additional O atom in a-Ta50Si20N30, single cell, highest saddle point on the lowest-barrier percolation path, Ta neighbors at 1.96, 1.96 and 1.97 Å by r2SCAN (remark: a learned potential made the glass) => imaginary vibrational frequency of O in the fixed host (lowest of three modes) 172 cm⁻¹, middle of the three O normal-mode frequencies in a rigid host 678 cm⁻¹, ν_max of the three O modes (host fixed) 748 cm⁻¹